Compound; Space group; Functional; Remark; net spin moment [μ_B/atom]
Ca16NdCu31O64; P-1; r²SCAN+U; 4f moments left out; 0.00
LiAuSi; F-43m; r2SCAN; -; 0.00
PbZrSiO5; C2/c; r2SCAN; -; 0.00
PdHf7O16; C2/c; r2SCAN; -; 0.00
RuPt3; R-3m; r2SCAN; -; 0.00
Sr(IO3)2; Pa-3; r2SCAN; -; 0.00
ZnTiMoO6; Pbcn; HSE06; -; 0.00
Pd5SnP; P4/mmm; r2SCAN; -; 0.00
MgTa2O6; P42/mnm; PBE0; -; 0.00
SnSO4; I41/amd; HSE06; -; 0.00
Ag11V12O36; C2; r²SCAN+U; the magnetic order is undecided; 0.02
Li3TlGa2O6; Cmc21; r²SCAN+rVV10; -; 0.00